ordered Hf₀.₆Zr₀.₄N (R3̄m) by MACE-MPA-0 (machine-learned potential) (remark: without LO-TO splitting) => highest phonon wavenumber at q = 0 (without LO–TO splitting) 476 cm^-1